Calculated properties

Mo3InTe3 (P63/m), (0001) surface, 9.2 Å film by DFT-r2SCAN -> surface formation energy 0.82 J/m^2
W2MoSi6 (C222, No. 21), (001) surface plane, 19.8 Å film by DFT-PBE (remark: doubtful: it includes the strain energy of another functional's geometry) -> surface formation energy 1.98 J/m^2
LaSi2NbO8 (I-4m2, No. 119), (100) surface plane, 6.9 Å film by WC (remark: doubtful: it includes the strain energy of another functional's geometry) -> surface formation energy 0.58 J/m^2
PdNiSi2 (Pmn21, No. 31), (100) surface plane, 5.1 Å film by DFT-PBE -> surface formation energy 1.40 J/m^2
rock-salt AgCl (Fm-3m, No. 225), (001) surface plane, 8.4 Å film by PET-MAD-S 1.6+D3(BJ) (machine-learned potential) -> surface formation energy 0.37 J/m^2
TiCu (P4/mmm, No. 123), (110) surface plane, 5.6 Å film by DFT (LDA) -> surface formation energy 2.07 J/m^2
ZrNb2CN2 (I4/mmm, No. 139), (001) surface plane, 6.7 Å film by DFT-PBE (remark: doubtful: it includes the strain energy of another functional's geometry) -> surface formation energy 1.15 J/m^2
AuCuSnBi (P3m1), (11-20) surface, 4.4 Å film by DFT-PBEsol (remark: doubtful: it includes the strain energy of another functional's geometry) -> surface formation energy 0.60 J/m^2
MoN (P63/mmc, No. 194), (10-10) surface plane, 9.8 Å film by DFT-PBE (remark: doubtful: it includes the strain energy of another functional's geometry) -> surface formation energy 2.05 J/m^2
CsTlP2S6 (Imm2, No. 44), (100) surface plane, 7.1 Å film by PET-OMat-S (machine-learned potential) -> surface formation energy 0.05 J/m^2
VSe (P63/mmc, No. 194), (11-20) surface plane, 3.6 Å film by r2SCAN+rVV10 (remark: not the ground state; doubtful: it includes the strain energy of another functional's geometry) -> surface formation energy 0.64 J/m^2
TiVSi4 (Amm2), (010) surface, 5.2 Å film by DFT-PBEsol (remark: doubtful: it includes the strain energy of another functional's geometry) -> surface formation energy 2.24 J/m^2
SnSi4C3Ge2 (R3m, No. 160), (11-20) surface plane, 3.5 Å film by WC (remark: doubtful: it includes the strain energy of another functional's geometry) -> surface formation energy 0.78 J/m^2
Hf3AlN (Cmcm, No. 63), (110) surface plane, 9.5 Å film by RPBE (remark: doubtful: it includes the strain energy of another functional's geometry) -> surface formation energy 2.17 J/m^2
Co (Fm-3m, No. 225), (111) surface plane, 10.2 Å film by revPBE (remark: doubtful: it includes the strain energy of another functional's geometry) -> surface formation energy 1.95 J/m^2 [measured: Co (Fm-3m): mean surface energy = 2.282 J/m² (high temperature, near melting point)]
full-Heusler FeCo2Ge, (110) surface plane, 4.0 Å film by SevenNet-0 (machine-learned potential) -> surface formation energy 1.97 J/m^2
GaBP2 (P3m1), (11-20) surface, 5.2 Å film by optB88-vdW (remark: doubtful: it includes the strain energy of another functional's geometry) -> surface formation energy 0.82 J/m^2
monoclinic HfO2, (010) surface plane, 10.4 Å film by DFT-PBE -> surface formation energy 2.46 J/m^2
ZnGaPS (R3m, No. 160), (11-20) surface plane, 7.6 Å film by DFT-r2SCAN (remark: doubtful: it includes the strain energy of another functional's geometry) -> surface formation energy 0.72 J/m^2
alpha-Zr (P63/mmc), (11-20) surface, 4.8 Å film by DFT-PBEsol (remark: doubtful: it includes the strain energy of another functional's geometry) -> surface formation energy 1.97 J/m^2 [measured: Zr (α (hcp), P63/mmc): mean surface energy = 1.9 J/m²]
In3AlGa2P3As3 (Cm), (010) surface, 6.1 Å film by PET-OMAD-S (machine-learned potential) -> surface formation energy 0.60 J/m^2
Ta2GaC MAX phase (P63/mmc), (10-10) surface, 10.7 Å film by DFT-PBEsol -> surface formation energy 3.13 J/m^2
CoPdAs (Pnma, No. 62), (010) surface plane, 3.7 Å film by DFT-PBE -> surface formation energy 1.32 J/m^2
AgNiSn2 (P-3m1), (10-10) surface, 10.8 Å film by DFT (LDA) -> surface formation energy 1.26 J/m^2